First-principles data

r²SCAN+U predicts that CoTi3V2(PO4)6 (P1) has a conduction-band effective mass of 16.00 m₀.

r²SCAN+rVV10 predicts that AcIClF (R3m) has a conduction-band effective mass of 0.75 m₀.